Simulation summary

Calculations on RbCdSbBr5Cl (P1) with HSE06 (remark: doubtful: it includes the strain energy of another functional's geometry) yield an energy of mixing from RbCdSbCl6 and RbCdSbBr6 in the P312 structure of 0.160 meV/atom.
With r2SCAN+SOC, we obtain for RbCdSbBr3Cl3 (P1) an energy of mixing from RbCdSbCl6 and RbCdSbBr6 in the P312 structure of -1.082 meV/atom.